With RPBE//r2SCAN+rVV10, we obtain for the reaction SiH3CH3(g) → SiH3* + CH3* (dissociative adsorption) at two neighbouring rebonded atoms at a step's foot (bare Si and bare Si) on otherwise H-covered Si(001)-2×1 with rebonded SB steps (4.73 nm² cell) (remark: not checked against measurements) an adsorption energy before reaction (negative if bound) of 0.18 eV and an energy change on going from the separated reactants to the product of -1.99 eV.